First-principles data

amorphous In-Ga mixed oxide with a molar In-to-Ga ratio of 3:1, In atom (neighbours O at 2.12, 2.19, 2.21, 2.22 and 2.41 Å; H at 1.85 Å; nearest metal In at 3.03 Å; 1.85 Å from the defect) at an O vacancy holding one H (charge -1; as H on metal; the missing O was bonded to 3 In and 1 Ga; nearest metals In at 2.1 Å, In at 2.2 Å, Ga at 2.5 Å, In at 2.7 Å and In at 3.6 Å)
functional: r²SCAN ΔSCF
remark: not checked against measurements; a learned potential made the glass; it may ionize in a larger cell; metals trap two of the electrons, and in HSE06 such forms are almost never as stable as charge +1; without the cell's charged background, about 0.2 eV higher per unit of positive charge
XPS chemical shift ΔEb of the In 3d level relative to its mean in the defect-free film: 0.27 eV

amorphous In-Ga mixed oxide with a molar In-to-Ga ratio of 2:1, In atom (with a share of the trapped electrons; neighbours O at 2.10, 2.24 and 2.28 Å; nearest metal Ga at 2.63 Å; 2.55 Å from the defect) at interstitial H (charge -1; as a hydroxyl; nearest metals In at 2.6 Å, In at 2.6 Å, In at 2.6 Å, Ga at 2.8 Å and In at 2.9 Å)
functional: LAK ΔSCF on r²SCAN geometries
remark: not checked against measurements; a learned potential made the glass; it may ionize in a larger cell; metals trap two of the electrons, and in HSE06 such forms are almost never as stable as charge +1; without the cell's charged background, about 0.2 eV higher per unit of positive charge
XPS chemical shift ΔEb of the In 3d level relative to its mean in the defect-free film: -0.21 eV